First-principles data

α-sodium aluminate [R-3m, No. 166]
functional: r2SCAN meta-GGA
remark: without LO-TO splitting
highest phonon wavenumber at q = 0 (without LO–TO splitting): 684 cm^-1

CaAu2Si2 [I4/mmm]
functional: r2SCAN meta-GGA
r2SCAN electron-phonon resistivity at 300 K in the lowest-resistivity direction: 10.24 uOhm cm
maximum-to-minimum directional resistivity ratio from the r²SCAN functional: 1.55
phonon-limited resistivity at 77 K from the Ziman formula (r2SCAN): 2.41 uOhm cm
r2SCAN relative temperature coefficient of the electron-phonon resistivity, d(ln ρ)/dT, at 300 K: 0.363 % per K
Drude relaxation time at 300 K (r2SCAN): 11.2 fs
plasma energy ħω_p (r2SCAN): 5.70 eV

L10 PdZn [P4/mmm, No. 123], spin-orbit: if heavy
functional: phonons alone in r²SCAN, at 300 K
phonon contribution to the electrical resistivity at 300 K at the r2SCAN level, with any spin-orbit coupling (SOC) correction included: 3.89 uOhm cm
electronic mean free path ℓ at T = 300 K from r²SCAN, with any spin–orbit coupling correction included: 30.9 nm

TlCdZn2O4 [I-42m, No. 121]
functional: r2SCAN meta-GGA
remark: the magnetic order is undecided
largest atomic magnetic moment: 0.06 Bohr magnetons
magnetisation μ_0M: 0.04 T
magnitude of the spin polarisation P at the Fermi energy: 59 %

Al2BiSb2 [P3m1, No. 156], gap: HSE06, wavelength: 405, period: 100, width: 30, height: 150
functional: r²SCAN, with independent particles
thin-film refractive index (n) at λ = 405 nm: 3.93
film extinction coefficient at 405 nm: 1.69

La5Ru4As4O6 [I4/mmm, No. 139]
functional: r2SCAN meta-GGA
bulk modulus: 82 GPa

Ba2Cu3O5 [Cmmm, No. 65]
functional: r²SCAN+U
calculated density: 6.04 g/cm³
formation energy ΔE_cp relative to the most competing phases: 31 meV/atom

TlBiSe2 [R-3m]
functional: HSE06 hybrid DFT
assured hole complexity factor calculated with the HSE06 hybrid functional: 0.8
assured m*_DOS,h (HSE06): 0.16 m_0
N_v*K* (electrons, HSE06): 0.8
HSE06 conduction-band effective mass in the light-mass direction: 0.14 m_0
HSE06 electron effective mass along the heaviest direction: 0.16 m_0
smallest HSE06 direct gap between the first and second conduction bands near the band edge: 1.54 eV

NiPd3O6 [R3]
functional: r²SCAN+U
bulk modulus: 196 GPa

Mo6B5 [Amm2, No. 38]
functional: DFT (PBEsol)
cell volume per atom: 10.8 A^3/atom

CsSb3O8 [P-3m1, No. 164]
functional: r2SCAN meta-GGA
calculated density: 4.64 g/cm³
formation energy ΔE_cp relative to the most competing phases: 116 meV/atom
crystal binding energy relative to isolated atoms: 4.04 eV per atom

KSnSb [P63mc]
functional: r2SCAN meta-GGA
bulk modulus: 24 GPa

LuRuSi3 [P2/m]
functional: r2SCAN meta-GGA
magnetic moment per atom: 0.00 μB/atom

Ba3Y4O9 [P6_322, No. 182], (10-13)-oriented surface
functional: r2SCAN meta-GGA
remark: may be polar
surface energy γ: 1.05 J m⁻²

Na2Cd3GeTe3Se3 [P1, No. 1], (111)-oriented surface
functional: r2SCAN meta-GGA
surface energy γ: 0.29 J m⁻²

chromium tantalate (CrTaO4) [P2/m, No. 10], temperature: 300
functional: Boltzmann equation in PET-OMat, on a structure that the potential relaxed and DFT didn't
remark: without scattering by spins
average lattice thermal conductivity at 300 K from the Boltzmann transport equation with a machine-learned potential: 16.37 W/m-K
MLIP-BTE lattice thermal conductivity κ_L in the best-conducting direction at 300 K: 33.01 W/m-K
lattice thermal conductivity along the least conductive direction at 300 K (BTE, machine-learned potential): 7.05 W/m-K
MLIP-based Boltzmann-transport lattice thermal conductivity anisotropy (highest/lowest direction) at 300 K: 4.68
average lattice thermal conductivity without isotope scattering at 300 K from the Boltzmann transport equation with a machine-learned interatomic potential: 16.43 W/m-K
κ_lat (a axis, 300 K, MLIP-BTE): 7.35 W/m-K

Mg2HgTe3 [Cc, No. 9]
functional: HSE06 hybrid DFT
calculated E_g (direct): 2.07 eV
calculated E_g^SOC: 1.79 eV

zinc tin nitride (ZnSnN2) [P-4m2, No. 115]
functional: r²SCAN+rVV10
bulk modulus: 158 GPa

Hf4InGaC2 [R3m, No. 160]
functional: the Boltzmann equation for a metal (on r²SCAN's electron-phonon coupling, with PBEsol's spin-orbit correction)
electronic mean free path ℓ at T = 300 K from r²SCAN, with any spin–orbit coupling correction included: 2.4 nm
resistivity due to electron-phonon scattering at 300 K: 104.21 uOhm cm
electrical resistivity of a square nanowire 8 nm wide at 300 K (r2SCAN, with any SOC correction): 88.4 uOhm cm
Drude momentum relaxation time of electrons at 300 K in r2SCAN, with any spin-orbit coupling correction included: 4.5 fs
resistivity along the most resistive direction divided by that along the least resistive (r²SCAN, any spin-orbit correction included): 7.24
phonon-limited resistivity at 300 K along the most conductive direction (r2SCAN, with any spin-orbit correction): 74.27 uOhm cm

Ti2Nb3Co4CuGe5 [I-4m2, No. 119]
functional: r2SCAN meta-GGA
shear modulus μ: 99 GPa
modulus of elasticity: 251 GPa

InGeSiP [R3m]
functional: r²SCAN+rVV10
magnetic moment per atom: 0.00 μB/atom

Ca7YPd8 [Pmm2, No. 25]
functional: r2SCAN meta-GGA
calculated density: 5.50 g/cm³
formation energy ΔE_cp relative to the most competing phases: -12 meV/atom
crystal binding energy relative to isolated atoms: 3.94 eV per atom
N(E_F): 0.21 per eV per atom

BaW6Br3Cl11 [R3, No. 146], temperature: 300
functional: HSE06 hybrid DFT
phonon thermal conductivity along c at 300 K from Boltzmann transport calculations with the HSE06 hybrid functional: 0.27 W/m-K

K2NaTaSe2S2 [Fmm2, No. 42]
functional: r²SCAN+rVV10
heat of formation: -1.33 eV per atom